## trigonal SrPbWO₆ [P312]
r²SCAN results
remark: without LO-TO splitting
highest-frequency Γ mode without LO–TO splitting: 767 cm-1